crystal & symmetry & case & functional & remark & binding energy of interstitial F to the vacancy (positive if they attract, without zero-point energy) [eV] & binding energy of interstitial F to the vacancy (positive if they attract, with zero-point energy from r2SCAN) [eV] \\
\hline
titanium aluminum carbide (Ti2AlC) & P6_3/mmc & bound F–vacancy pair, with the vacancy on the C site,, F adjacent to 6 Ti & RPBE on rescaled r²SCAN geometries & not checked against measurements & 1.17 & 1.15 \\
W2C & P-31m & F trapped at a vacancy of W, F next to 3 W and 1 C & r²SCAN+rVV10 on rescaled r²SCAN geometries & not checked against measurements & 1.98 & 1.95 \\
niobium nitride (NbN) & P-6m2 & bound F–vacancy pair, with the vacancy on the Nb site,, F coordinated by 2 Nb and 4 N & RPBE on rescaled r²SCAN geometries & not checked against measurements & 2.78 & 2.80 \\